r2SCAN + a wind-force scattering model gives the exchange of a solute Re atom with a neighboring Au vacancy in gold (Au) in No. 225 (jump distance 2.92 Å, fractional displacement (0, 0.5, 0.5)) (remark: this method missed its lab check; the functionals differ widely; not relaxed in its magnetic state; may depend on the cell's size) an electromigration wind-force coefficient K, Z*_wind × ρ, with j parallel to the jump vector (negative = force in the direction of electron flow) of -299 μΩ·cm.
HSE06 at r2SCAN's lattice predicts that Si on As's site next to Si on Ga's site in zinc-blende GaAs in F-43m (charge 0, C3v symmetry) has a d(Si–Si) at the defect (64-site cell, 1 k-point) of 2.345 angstrom.
DFT-PBEsol gives W on B's site in zinc-blende BP in F-43m (charge -1) (remark: from a small supercell, whose images affect the defect strongly) a separation between the tungsten atom and each of its 4 nearest phosphorus atoms of 2.22 angstrom and a spring constant along the W–P axis for each of the 4 nearest P atoms of 20.7 eV/Å².
scalar-relativistic Hartree-Fock predicts that an isolated neutral Be–Se atom pair (lowest electronic state found, relative to the separated-atom limit) (remark: not checked against measurements) has an interatomic potential at 0.8 Å of 70.21 eV, an interatomic potential at 0.9 Å of 46.71 eV, an interatomic potential at 1 Å of 31.33 eV, an interatomic potential at 1.1 Å of 20.49 eV, an interatomic potential at 1.2 Å of 12.71 eV and an interatomic potential at 1.3 Å of 7.280 eV.
DFT-r2SCAN gives a free-standing 1.73 nm thick (100) film of Ir in Fm-3m (9 atomic layers, 300 K, current along [001]) (remark: not checked against measurements) a width-normalized ballistic conductance at ΔE_F = -0.2 eV of 36.9 G₀/nm, a width-normalized ballistic conductance at ΔE_F = -0.1 eV of 35.4 G₀/nm, a width-normalized ballistic conductance at ΔE_F = +0.1 eV of 39.6 G₀/nm and a width-normalized ballistic conductance at ΔE_F = +0.2 eV of 40.3 G₀/nm.
HISS gives a substitutional P impurity at the Si site (PSi) in β-silicon nitride (net spin moment: 1 μB for charge -2, 0 μB for charge -3) (remark: it has rearranged away from the named sites; one charge is never the lowest (negative U); such values missed their lab check) an emission FWHM at 0 K for hole capture in charge state -3 of 0.68 eV.
harmonic transition-state theory on optB88-vdW//rev-vdW-DF2 gives loss of one Cl atom from adsorbed AlH(CH3)2Cl to the surface, forming AlH(CH3)2* and Cl*, on Al-terminated Al3Ta(110) (remark: the same calculation in rev-vdW-DF2 missed its lab check on barriers) a lg(k_fwd/s⁻¹) at 200 °C of 6.1, a lg(k_fwd/s⁻¹) at 300 °C of 7.2, a lg(k_fwd/s⁻¹) at 400 °C of 7.9 and a log10 of the reverse rate constant in s⁻¹ at 300 °C, per site at unit coverages of 7.9.
DFT-PBEsol gives the band of the O-H stretch of hydrogen-bonded OH bonded to three Al (one mode per cell) on amorphous Al2O3 surface model (OH coverage = 7.2 nm⁻²) (1.1 nm² supercell) (remark: not checked against measurements; one small patch, and a learned potential made the glass; rough, from few k-points) an in-plane infrared intensity I_x + I_y per cell of 4600 km/mol.
DFT-HSE06 predicts that an interstitial F atom (F_i) in monoclinic hafnia in No. 14 (spin magnetic moments of 1 and 0 μB in charge states 0 and -1, respectively, metastable in charge state -1) (remark: such values missed their lab check) has an E_rel (q = 0, from the q = -1 geometry) of 1.52 eV, an electron–phonon coupling strength (Huang–Rhys factor) in charge state 0, from the geometry of charge state -1 of 51, a ħω_eff, charge state q = 0, along the 0/-1 configuration coordinate of 26 meV, an E_rel (q = -1, from the q = 0 geometry) of 1.89 eV, an electron–phonon coupling strength (Huang–Rhys factor) in charge state -1, from the geometry of charge state 0 of 59 and a ħω_eff, charge state q = -1, along the 0/-1 configuration coordinate of 29 meV.
LAK on r2SCAN geometries gives an O atom (of a hydroxyl; neighbours Zn at 2.12 Å (which has 4 O), Zn at 2.13 Å (4 O), In at 2.21 Å (6 O); H at 0.996 Å; 1.0 Å from the defect) at interstitial H (charge +1; as a hydroxyl; nearest metals Zn at 2.5 Å, In at 2.6 Å, Zn at 2.6 Å, In at 2.8 Å and In at 3.0 Å) in amorphous InGaZnO4 of low density (4.75 g/cm³) (remark: such values missed their lab check; a learned potential made the glass) a ¹⁷O C_Q of -4.62 MHz and an asymmetry parameter η of the electric field gradient tensor of 0.56.
DFT-r2SCAN gives the antiphase domain boundary on (110) in gallium phosphide (GaP) in No. 216 (laterally displaced from the ideal geometry, in-plane biaxial strain ε = −2%) an expansion normal to the fault plane of 0.017 angstrom.
HSE06 ΔSCF predicts that a C atom (bonded to 2 H at 1.08 to 1.09 Å and 2 C at 1.60 Å; bonded to the added H; 0.6 Å into the 4H-SiC from the interface at the Si face (0001) of 4H-SiC) at a regular C-C bond with added H (charge -1; 0.5 Å into the 4H-SiC from the interface at the Si face (0001) of 4H-SiC) in a stack of model 4 of the polar SiO2/4H-SiC interfaces (remark: atoms' shifts narrowly missed their lab check; one small model of the interface; the named bond stays whole, and another breaks) has an E_B(C 1s, with defect) − E_B(C 1s, same atom without defect) of -1.86 eV.